First-principles data

At the PET-MAD-S 1.6 (machine-learned potential) level, a neutral Cu interstitial in chalcopyrite ZnGeP2 (I-42d) (32-atom cell, from the pure elements) shows a defect formation energy of 1.40 eV.
At the optB88-vdW level, a neutral Sn-on-Nb antisite in A15 Nb3Sn (Pm-3n) (32-atom cell, Nb-rich) (remark: doubtful: it includes the strain energy of another functional's geometry) shows a defect formation energy of 0.81 eV.